Calculations on Cs3InBr6 (P42/m) with DFT-HSE06 yield a computed band gap Eg of 3.83 eV.